P1 V1 Zr1 (P4/nmm, No. 129) by r2SCAN => number of 4d electrons per zirconium atom in filled states 3.3, occupied Zr 4d band centre relative to EF -2.70 eV, number of 3d electrons per vanadium atom in filled states 4.1, occupied V 3d band centre relative to EF -2.11 eV, number of 3p electrons per phosphorus atom in filled states 3.7, occupied P 3p band centre relative to EF -4.78 eV
Na2VF5 (C2/c) by r²SCAN+U => average volume per atom 13.2 A^3/atom